Calculated properties

- reaction cyclo[C(CH)CHCHCHCH]* → cyclo[CCHCHCHCH]* + CH* on Si-terminated HfSi(210) (axes b < c < a): RPBE//rev-vdW-DF2 (remark: not checked against measurements) reaction energy (each species adsorbed separately) -0.24 eV
- dissociation of adsorbed SiH into adsorbed H and Si on Pt(111): r²SCAN+rVV10//rev-vdW-DF2 (remark: not checked against measurements) reaction energy (each species adsorbed separately) 0.02 eV